Simulation summary

AlSi6 [Cmmm] by r²SCAN -> calculated band gap E_g 0.00 eV
V₃W₅Cu₂ [R3̄m] by r²SCAN -> volume per atom 14.6 Å³/atom
ordered ZnSe₀.₅S₀.₅ [I4̄2d] by HSE -> calculated band gap E_g 2.90 eV
CsRb₂Au₃Bi₂ [R3̄m] by r²SCAN -> density ρ 7.67 g/cc, decomposition energy (negative if stable) -12 meV atom⁻¹, cohesive energy E_c 2.58 eV per atom
Mn4Ir3Al4 [P4/mmm], (201) surface by r²SCAN -> specific surface energy 1.86 J m-2
Mn₄GaGe [P4/nmm] by r²SCAN -> volume per atom 14.0 Å³/atom
Ra₅Pb₂Te₄ [R3̄m] by r²SCAN -> volume per atom 45.8 Å³/atom
Sr₂NiN₂ [I4/mmm], (110) face by r2SCAN+rVV10 -> ionization potential (IP) 3.56 eV
Na21CaZr12O35(NO2) [Cm] by G0W0 from r2SCAN -> minimum direct gap from r²SCAN-based G₀W₀ 5.54 eV, E_g,dir − E_g (G0W0 on r2SCAN) 0.02 eV
NiTiSiO₅ [Pnma] by r2SCAN+U -> density ρ 4.02 g/cc
Th₃SbAs₃ [R3c] by r2SCAN+rVV10 -> volume per atom 26.2 Å³/atom
AgFeO(SeO₃) [P1̄] by r2SCAN+U+rVV10 -> volume per atom 13.3 Å³/atom
YMn₂GaZr₂N₆ [Cm] by r²SCAN -> enthalpy of formation -1.21 eV per atom
HgSe2S4 [C2] by r²SCAN (remark: the crystal is unstable) -> energy released on O₂ uptake 3.59 eV per molecule
NiB3 [P-1] by r²SCAN -> magnetization M 0.00 μB per atom
ZrTaCo₂ [P2₁/m], (210) face, spin polarisation off by GGA-PBEsol -> specific surface energy 2.25 J m-2
NaGa₄SnSb₃ [P4̄3m] by r2SCAN+rVV10 -> modulus of rigidity 34 GPa, Young's modulus 84 GPa
Bi₃WO₇ [C2] by r2SCAN linear response -> linear-response magnon bandwidth W 230 meV, θ_CW (linear response) 160 K, linear-response magnon speed 20.7 km s⁻¹, molecular-field Néel point from a linear-response calculation 227 K
Mn3CoSi4 [R3] by r²SCAN -> density ρ 6.07 g/cc, decomposition energy (negative if stable) 44 meV atom⁻¹, cohesive energy E_c 4.47 eV per atom, density of states at the Fermi energy 0.37 per eV per atom
Mn2Ni [Pnma], (013) surface by r²SCAN -> WF 4.46 eV
MnTiTe₂ [Pbcn] by HSE06+D3 -> enthalpy of formation -0.87 eV per atom
CdI₂Cl₃ [P1̄] by derived from G0W0 from HSE06 -> G0W0 correction to the HSE06 band gap 1.50 eV
MnZnGe [P63/mmc] by the learned potential PET-OMATPES, at its own relaxed structure and not DFT's -> V_0 (MLIP-relaxed structure) 15.31 Å³/atom, formation energy from a machine learning potential at its own optimized geometries 0.006 eV per atom, MLIP energy above competing phases (MLIP-relaxed structures) 175 meV atom⁻¹
Sc2(SeO3)3 [P63/m] by diffusion Monte Carlo on cohesion (with LDA's fixed nodes, against r2SCAN+rVV10) -> DMC correction to the cohesive energy -0.16 eV per atom
PrZn3WN5 [P21] by r²SCAN -> density ρ 7.21 g/cc, decomposition energy (negative if stable) 97 meV atom⁻¹
B1 cadmium monoxide by r²SCAN -> enthalpy of formation -1.26 eV per atom [measured: formation enthalpy = -258.2 kJ/mol (monteponite)]
CaYNiFeO6 [Pc] by r2SCAN+U -> enthalpy of formation -2.37 eV per atom
ordered InTe₀.₅Se₂.₅ [P2₁2₁2] by r2SCAN+rVV10 -> volume per atom 30.4 Å³/atom
NdTi₅Sb [R3m] by r²SCAN (remark: 4f levels left out) -> calculated band gap E_g 0.00 eV
vanadium(II) phosphate (V₃(PO₄)₂) [C2/m] by r2SCAN+U -> calculated E_g (direct) 2.72 eV
La2FeGa6 [Fm-3m] by r²SCAN -> maximum magnetic moment on an individual atom 2.77 μB, magnetisation μ_0M 0.17 T, absolute spin polarisation at the Fermi level 14 %, energy gain of the FM state over the most stable alternative spin configuration 70 meV per magnetic atom
Ta₃WMo [C2/m] by r²SCAN -> density ρ 16.07 g/cc, decomposition energy (negative if stable) -2 meV atom⁻¹, cohesive energy E_c 7.63 eV per atom, density of states at the Fermi energy 0.76 per eV per atom